elementary step HCOOH* + * → CHOH* + O* on Mo(110) by harmonic transition-state theory on optB88-vdW//rev-vdW-DF2 (remark: the same calculation in rev-vdW-DF2 missed its lab check on barriers) -> log10(k1/s⁻¹), forward step, T = 200 °C 9.5, log10(k1/s⁻¹), forward step, T = 300 °C 10.1, log10(k1/s⁻¹), forward step, T = 400 °C 10.6, base-10 logarithm of the per-site reverse rate constant in s⁻¹ at 300 °C and unit coverages -0.4, base-10 logarithm of the reactive sticking coefficient at 300 °C 0.0
splitting of an adsorbed H2 molecule into 2 H adatoms on Ru(10-11) by harmonic transition-state theory on optB88-vdW//rev-vdW-DF2 (remark: the same calculation in rev-vdW-DF2 missed its lab check on barriers; it probably has a faster way to split) -> log10(k1/s⁻¹), forward step, T = 200 °C 12.9, log10(k1/s⁻¹), forward step, T = 300 °C 12.9, log10(k1/s⁻¹), forward step, T = 400 °C 12.9, base-10 logarithm of the per-site reverse rate constant in s⁻¹ at 300 °C and unit coverages 7.1, base-10 logarithm of the reactive sticking coefficient at 300 °C 0.0